Ti₂MnFePt₂Al₂ [P4̄m2] / r2SCAN / DOS(EF) (with SOC) 0.18 per eV per atom / binding energy per atom relative to free atoms (SOC included) 5.06 eV atom⁻¹